Computed values

Task: estimate the r²SCAN result for Zr3PdPt2Zn2Al (space group Amm2).
Answer: CIE 1976 lightness 81, CIELAB a* -1, CIELAB b* (+ yellow, − blue) 5 and C* (CIELAB color) 5

Task: estimate the r²SCAN result for tetragonal strontium silver indium sulfide SrAg<sub>2</sub>InS<sub>4</sub> (space group I-42m, No. 121).
Answer: CIE 1976 lightness 54, CIELAB a* -2, CIELAB b* (+ yellow, − blue) -7 and C* (CIELAB color) 7